Simulation summary

Within r²SCAN+D3(BJ), Ga7AlSe5S3 [P3m1] (+4.5% shear strain between [1-100] and [11-20]) is found to have a direction-averaged hole mass m$_{h}$ (harmonic mean) of 0.426 m₀, an E$_{strain}$ of 5.923 meV atom⁻¹ and a shearing stress (τ) of 1.832 GPa.

Within LDA, monoclinic CdCN$_{2}$ [P2$_{1}$/c] (on the lattice of HgCN2) (remark: doubtful) is found to have a direction-averaged hole mass m$_{h}$ (harmonic mean) of 1.769 m₀.

monoclinic TlAsH$_{4}$ [C2] was studied in HSE06 (remark: doubtful), where its direction-averaged hole mass m$_{h}$ (harmonic mean) equals 0.469 m₀.

tetragonal LaAlOSe$_{2}$ [P4/nmm] was studied in r2SCAN, where its direction-averaged hole mass m$_{h}$ (harmonic mean) equals 0.467 m₀.

monoclinic C$_{6}$H$_{6}$IAs [P2$_{1}$/m] was studied in rVV10 (remark: doubtful), where its direction-averaged hole mass m$_{h}$ (harmonic mean) equals 3.416 m₀.

Ga4TaNb3O16 [C2] was studied in r2SCAN (remark: doubtful), where its direction-averaged hole mass m$_{h}$ (harmonic mean) equals 2.141 m₀.

C26H10F2N4S2 [P-1] (at 1 GPa) was studied in rVV10 (remark: doubtful), where its direction-averaged hole mass m$_{h}$ (harmonic mean) equals 1.611 m₀.

tetragonal Cs$_{3}$TaSe$_{4}$ [I-42m] was studied in rSCAN, where its direction-averaged hole mass m$_{h}$ (harmonic mean) equals 2.350 m₀.

monoclinic Na$_{2}$In$_{2}$S$_{3}$Te [C2] was studied in PBEsol, where its direction-averaged hole mass m$_{h}$ (harmonic mean) equals 0.557 m₀, its Voigt–Reuss–Hill shear modulus equals 7.80 GPa, its E$_{Hill}$ equals 21.20 GPa, its Poisson's ratio ν$_{H}$ in the Hill approximation equals 0.359 and its longitudinal sound velocity v$_{l}$ (polycrystalline) equals 3.112 km s⁻¹.

Within HSE06+D3, monoclinic GeBr$_{4}$ [C2/c] (remark: doubtful) is found to have a direction-averaged hole mass m$_{h}$ (harmonic mean) of 3.445 m₀.

hexagonal YAgO$_{2}$ [P6$_{3}$/mmc] was studied in PBEsol (remark: doubtful), where its direction-averaged hole mass m$_{h}$ (harmonic mean) equals 1.400 m₀.

Within PBEsol, orthorhombic InS [Pnnm] (+1.5% shear strain between [010] and [001]) is found to have a direction-averaged hole mass m$_{h}$ (harmonic mean) of 0.322 m₀, an E$_{strain}$ of 0.356 meV atom⁻¹ and a shearing stress (τ) of 0.336 GPa.

A sheet of Sb2SeS2 was studied in PBEsol, where its direction-averaged hole mass m$_{h}$ (harmonic mean) equals 0.647 m₀.

triclinic C$_{18}$H$_{4}$I$_{4}$N$_{4}$S$_{4}$ [P-1] (at 2 GPa) was studied in LDA, where its direction-averaged hole mass m$_{h}$ (harmonic mean) equals 2.603 m₀.

rhombohedral CB$_{4}$Cl$_{6}$O [R3m] (at 0.5 GPa) was studied in BEEF-vdW (remark: doubtful), where its direction-averaged hole mass m$_{h}$ (harmonic mean) equals 4.104 m₀.

shcherbinaite (V$_{2}$O$_{5}$) was studied in MS-PBEl, where its direction-averaged hole mass m$_{h}$ (harmonic mean) equals 2.599 m₀.